First-principles data

hybrid DFT (HSE06) gives Mg2SnSi2O8 (space group C2/m) (on the lattice of Mg2SnGe2O8) (remark: doubtful) a direction-averaged hole mass m_h (harmonic mean) of 2.668 m₀.

DFT-PBEsol predicts that ordered Sn0.5Ge0.25Si0.25O2 (space group I-4) (cell parameters taken from Ti2GeSiO8) (remark: doubtful) has a direction-averaged hole mass m_h (harmonic mean) of 6.457 m₀.

DFT-PBEsol predicts that ordered Sn0.25Ge0.75O2 (space group C2/m) has a direction-averaged hole mass m_h (harmonic mean) of 1.331 m₀.

mBJ predicts that chalcopyrite silver aluminium telluride (under biaxial strain of +3% in the (100) plane, other dimensions fixed) has a direction-averaged hole mass m_h (harmonic mean) of 0.514 m₀.

WC gives NaLi2AcSb2 (space group P-3m1) a direction-averaged hole mass m_h (harmonic mean) of 0.268 m₀.

DFT-PBEsol gives Hg2Be3Se3Te2 (space group Cm) a direction-averaged hole mass m_h (harmonic mean) of 0.358 m₀.

DFT-PBEsol gives cubic barium titanium oxide (remark: doubtful) a direction-averaged hole mass m_h (harmonic mean) of 1.097 m₀.

When SiC (α, P63mc) is measured, the hole mass is 1 m_e (weighted average). DFT (r2SCAN) predicts that 24R-silicon carbide (space group R3m) has a direction-averaged hole mass m_h (harmonic mean) of 0.597 m₀.

rev-vdW-DF2 gives PO2 (space group P21/c) a direction-averaged hole mass m_h (harmonic mean) of 1.839 m₀, a VRH shear modulus G of 26.58 GPa and a modulus of elasticity (Hill average) of 62.42 GPa.

rVV10 gives C2H8N6NiS2 (space group P21/c) (P = 1 GPa) (remark: doubtful) a direction-averaged hole mass m_h (harmonic mean) of 4.671 m₀.

hybrid DFT (HSE06) predicts that 3R-silver indium oxide (under biaxial strain of -3% in the (11-20) plane, other dimensions fixed) (remark: doubtful) has a direction-averaged hole mass m_h (harmonic mean) of 0.740 m₀.

rev-vdW-DF2 predicts that C14H8O2 (space group P21/c) (remark: doubtful) has a direction-averaged hole mass m_h (harmonic mean) of 7.637 m₀.